Measurements on unstrained Sb (amorphous) find a band gap of 0.1 eV. With DFT (PBE), we obtain for rhombohedral Sb ((0001) plane strained biaxially by -1.5%) a calculated band gap of 0.00 eV.